First-principles data

- Au at the Σ7 (321)[-111] symmetric tilt grain boundary in bcc Mo, one solute atom per 0.93 nm²: DFT (r2SCAN) (remark: this method missed its lab check) segregation energy from a substitutional site in bulk Mo (negative if bound) (most stable site) -1.05 eV